Co(CO)3(NO) adsorbed on a-SiO2 with a surface OH coverage of 4.1 per nm² (slab cell with a surface area of 1.45 nm²) was studied in r2SCAN+rVV10 (remark: one patch of a glass that a learned potential made; the slab has a lower form), where its shortest O–H distance between the molecule and the surface (O in the molecule, H in the surface) equals 1.90 Å and its net Bader charge of the adsorbed molecule equals 0.01 e.
Hf(NO3)4 adsorbed on a full inhibitor layer of acetylacetone (enol) (bound by Hacac + OH* → C5H7O2* + H2O; 3.3 per nm²) on a-HfO2 with a surface OH coverage of 6.7 per nm² (slab cell with a surface area of 1.19 nm²) was studied in r2SCAN+rVV10 (remark: one patch of a glass that a learned potential made), where its shortest O–H distance between the molecule and the surface (O in the molecule, H in the surface) equals 2.16 Å, its z(Hf, precursor) − z(top heavy atom, undisturbed layer) equals 2.0 Å and its net Bader charge of the adsorbed molecule equals -0.07 e.